formula  space group  theory  density [g/cm^3]  E_compound − E_competing phases [meV per atom]  cohesive energy Ec [eV atom⁻¹]  Fermi-level density of states [per eV per atom]
nickel hydride (Ni3H5)  R-3m  DFT (r2SCAN)  6.65  54  3.17  0.20